Calculated properties

VCu$_{2}$ (100) surface (space group I4/mmm), 8.8 Å slab
functional: r²SCAN+D3(BJ)-ATM
WF: 4.3 eV

La4HfAs5 (space group I4), (100) surface, 18.8 Å film
functional: TASK
WF: 2.6 eV

Zr$_{2}$NbSe$_{6}$ (space group C2/m), two-dimensional (2D) nanosheet, 2 layers thick
functional: HSE06+D3(BJ)
remark: doubtful
WF: 5.2 eV

LaRuCoB$_{2}$ (100) surface (space group I$\bar{4}$m2), 11.3 Å slab
functional: DFT (PBEsol)
WF: 4.2 eV

TiRhCu (110) surface (space group I4mm), 11.1 Å slab
functional: r²SCAN+SOC
WF: 4.5 eV

V2Ru (space group P-3m1), (0001) surface, 13.3 Å film
functional: HSE06 hybrid DFT
WF: 4.0 eV

CaSn$_{2}$, thin film exposing the (10$\bar{1}$0) face, thickness ~12 Å, Ga replacing the outermost Sn atoms
functional: PBEsol+D3(BJ)
WF: 4.1 eV

Hf$_{3}$Zr$_{2}$C$_{5}$ (110) surface (space group I4/mmm), 4.6 Å slab
functional: DFT (PBEsol)
WF: 3.1 eV

Hf$_{2}$As (10$\bar{1}$0) surface (space group P$\bar{6}$2m), 6.2 Å slab
functional: r2SCAN meta-GGA
WF: 3.8 eV

ScAu, thin film exposing the (110) face, ~14 Å thick
functional: MS-PBEl
WF: 3.6 eV

TaWS$_{2}$Se$_{2}$, substitutional As on the Se site ($\mathrm{As_{Se}}$) (next to 1 Ta and 2 W) in a sheet, 1 in every 12 substituted
functional: DFT (PBEsol)
remark: doubtful
WF: 5.7 eV

AuAg$_{2}$Sn (100) surface (space group I$\bar{4}$m2), 8.6 Å slab
functional: HISS
WF: 4.4 eV

Zr$_{2}$PtSi$_{2}$ (100) surface (space group P4/mbm), 12.7 Å slab
functional: r²SCAN+SOC
WF: 3.6 eV

Sc$_{2}$FeCo$_{3}$ (10$\bar{1}$0) surface (space group P6$_{3}$/mmc), 12.6 Å slab
functional: DFT (PBEsol)
WF: 3.4 eV

Ba2La4Sb3O2 (space group I4/mmm), (101) surface, 4.8 Å film
functional: DFT (PBEsol)
WF: 2.4 eV

LaCuAlSi$_{2}$ (100) surface (space group I$\bar{4}$m2), 6.1 Å slab
functional: HSEsol
WF: 3.8 eV

YScPd (10$\bar{1}$0) surface (space group P$\bar{6}$2m), 18.3 Å slab
functional: r2SCAN meta-GGA
WF: 2.8 eV

MoPt$_{3}$ (110) surface (space group Pmmm), 9.0 Å slab
functional: r²SCAN+SOC
WF: 5.3 eV

Co5Te6, (10-11) film, about 11 Å thick
functional: DFT (PBEsol)
WF: 4.6 eV

MoRh$_{4}$Pt$_{4}$ (100) surface (space group I4/mmm), 12.2 Å slab
functional: MS-B86bl
WF: 4.9 eV

Zr3TaSe8 (space group C2/m), sheet, 2 layers
functional: optB88-vdW
WF: 5.3 eV

PdAg$_{4}$Sn, thin film exposing the (100) face, about 9 Å thick, orientation given in the ordered crystal's axes, with nickel in place of the outermost silver
functional: r2SCAN meta-GGA
WF: 4.7 eV

Hf$_{2}$S$_{3}$Se, substitutional P on the Se site ($\mathrm{P_{Se}}$) in a sheet, 1 in every 6 substituted
functional: MS0
remark: doubtful
WF: 6.5 eV

Ir$_{3}$Pt (11$\bar{2}$0) surface (space group R$\bar{3}$m), 8.2 Å slab
functional: r2SCAN meta-GGA
WF: 5.1 eV